Calculated properties

We ran DFT-HSE06 on the lithium-arsenic pair (Li$_\text{Ga}$–As$_\text{N}$) in alpha-gallium nitride (lowest formation energy configuration for each q) (remark: not checked against measurements) and found that its (-1/-2) charge transition level above the VBM at -1.5% hydrostatic volume change is 2.216 eV, its (-1/-2) charge transition level above the VBM at +1.5% hydrostatic volume change is 2.128 eV, its ε(-1/-2) − E$_{VBM}$ at -2% biaxial (001) strain is 2.012 eV, its ε(-1/-2) − E$_{VBM}$ at +2% biaxial (001) strain is 2.148 eV, its Fermi level above E$_{V}$ at which the stable charge state changes between -1 and -2, for the lowest-energy defect orientation at -1% strain under uniaxial stress along [100] is 2.110 eV and its Fermi level above E$_{V}$ at which the stable charge state changes between -1 and -2, for the lowest-energy defect orientation at +1% strain under uniaxial stress along [100] is 2.156 eV.
We ran DFT-HSE06 on Si on C's site next to interstitial O in 4H-SiC in P63mc (in its lowest form at each charge) (remark: its two charges lie on unlike sites or axes; not checked against measurements) and found that its (+2/0) charge transition level above the VBM at -1.5% hydrostatic volume change is 1.430 eV, its (+2/0) charge transition level above the VBM at +1.5% hydrostatic volume change is 1.308 eV, its ε(+2/0) − E$_{VBM}$ at -2% biaxial (001) strain is 1.609 eV, its Fermi level above E$_{V}$ at which the stable charge state changes between +2 and 0, for the lowest-energy defect orientation at -1% strain under uniaxial stress along [100] is 1.423 eV and its Fermi level above E$_{V}$ at which the stable charge state changes between +2 and 0, for the lowest-energy defect orientation at +1% strain under uniaxial stress along [100] is 1.296 eV.
We ran DFT-HSE06 on the sulfur-lutetium pair (S$_\text{O}$–Lu$_\text{Hf}$) in monoclinic hafnia (lowest formation energy configuration for each q) (remark: not checked against measurements) and found that its (+3/+1) charge transition level above the VBM at -1.5% hydrostatic volume change is 1.740 eV, its (+3/+1) charge transition level above the VBM at +1.5% hydrostatic volume change is 1.688 eV, its ε(+3/+1) − E$_{VBM}$ at -2% biaxial (001) strain is 1.741 eV, its ε(+3/+1) − E$_{VBM}$ at +2% biaxial (001) strain is 1.722 eV, its Fermi level above E$_{V}$ at which the stable charge state changes between +3 and +1, at -1% strain under uniaxial stress along [100] is 1.759 eV and its Fermi level above E$_{V}$ at which the stable charge state changes between +3 and +1, at +1% strain under uniaxial stress along [100] is 1.649 eV.
We ran DFT-HSE06 on the vacancy-vacancy pair (V$_\text{Te}$–V$_\text{Cd}$) in zinc blende cadmium telluride in F$\bar{4}$3m, #216 (lowest formation energy configuration for each q) (remark: not checked against measurements) and found that its (+2/0) charge transition level above the VBM at -1.5% hydrostatic volume change is 0.056 eV, its (+2/0) charge transition level above the VBM at +1.5% hydrostatic volume change is 0.173 eV, its (+2/0) transition level above the valence band maximum under -2% biaxial (001) in-plane strain, for the lowest-energy orientation is 0.063 eV, its (+2/0) transition level above the valence band maximum under +2% biaxial (001) in-plane strain, for the lowest-energy orientation is 0.105 eV, its Fermi level above E$_{V}$ at which the stable charge state changes between +2 and 0, for the lowest-energy defect orientation at -1% strain under uniaxial stress along [110] is 0.080 eV and its Fermi level above E$_{V}$ at which the stable charge state changes between +2 and 0, for the lowest-energy defect orientation at +1% strain under uniaxial stress along [110] is 0.113 eV.
We ran DFT-HSE06 on the copper-calcium pair (Cu$_\text{i}$–Ca$_\text{Al}$) in alpha-aluminum oxide in R$\bar{3}$c, #167 (lowest formation energy configuration for each q) (remark: the supercell may bias an open shell's anisotropy; not checked against measurements) and found that its (+2/+1) charge transition level above the VBM at -1.5% hydrostatic volume change is 1.139 eV, its (+2/+1) charge transition level above the VBM at +1.5% hydrostatic volume change is 1.214 eV, its ε(+2/+1) − E$_{VBM}$ at -2% biaxial (001) strain is 1.085 eV, its ε(+2/+1) − E$_{VBM}$ at +2% biaxial (001) strain is 1.051 eV, its Fermi level above E$_{V}$ at which the stable charge state changes between +2 and +1, for the lowest-energy defect orientation at -1% strain under uniaxial stress along [100] is 1.156 eV and its Fermi level above E$_{V}$ at which the stable charge state changes between +2 and +1, for the lowest-energy defect orientation at +1% strain under uniaxial stress along [100] is 1.156 eV.